{"formula": "ZrSiTe", "sg": "P4/nmm", "case": "(100) face, 5.5 Å thick film", "xc": "rSCAN", "work function [eV]": 4.59}
{"formula": "ZrNb2CN2", "sg": "I4/mmm", "case": "(001) face, 6.7 Å thick film", "xc": "DFT (PBE)", "work function [eV]": 2.65}
{"formula": "PtPb4", "sg": "P4/nbm", "case": "(101) face, 4.4 Å thick film", "xc": "r2SCAN+SOC", "work function [eV]": 3.90}
{"formula": "SrBiS2F", "case": "neutral V_S defect (5-fold site) in a sheet, supercell of 20 atoms", "xc": "r2SCAN meta-GGA", "remark": "doubtful", "work function [eV]": 4.20}
{"formula": "ZrSnS2Se2", "sg": "Cm", "case": "isolated sheet, layer count 2", "xc": "PBE+D3(BJ)", "remark": "doubtful", "work function [eV]": 6.02}
{"formula": "B2 PdAl", "sg": "Pm-3m", "case": "(110) face, 8.7 Å thick film", "xc": "DFT (PBE)", "work function [eV]": 4.76}
{"formula": "marcasite-type RuAs2", "case": "(100) face, 8.1 Å thick film", "xc": "DFT (PBEsol)", "work function [eV]": 4.80}
{"formula": "Ta5NbC3N3", "sg": "Amm2", "case": "(010) face, 13.6 Å thick film", "xc": "r2SCAN meta-GGA", "work function [eV]": 4.53}
{"formula": "MnP-type NiGe", "case": "(100) face, 5.4 Å thick film", "xc": "DFT (PBE)", "work function [eV]": 4.46}
{"formula": "NbWMo", "sg": "Fmm2", "case": "(010) face, 6.8 Å thick film", "xc": "DFT (PBEsol)", "work function [eV]": 4.80}
{"formula": "MgGeN2", "sg": "R-3m", "case": "(11-20) face, 4.4 Å thick film", "xc": "DFT (PBEsol)", "work function [eV]": 4.25}
{"formula": "HfTiSi4", "sg": "C2/m", "case": "(001) surface, 19.2 Å film", "xc": "DFT-LDA", "work function [eV]": 4.72}
{"formula": "SnBi", "case": "(001) film, about 10 Å thick, with Ga for the outermost Sn", "xc": "PBE+D3(BJ)", "work function [eV]": 4.12}
{"formula": "Sb2Te3", "case": "Si_Sb defect in a sheet, x_Si = 12.5%", "xc": "DFT (PBE)", "work function [eV]": 4.83}
{"formula": "ZrSnS4", "sg": "P2/m", "case": "isolated sheet, layer count 4", "xc": "DFT-LDA", "work function [eV]": 6.63}
{"formula": "Re2N", "sg": "P6_3/mmc", "case": "(10-10) face, 7.4 Å thick film", "xc": "DFT (PBE)", "work function [eV]": 5.24}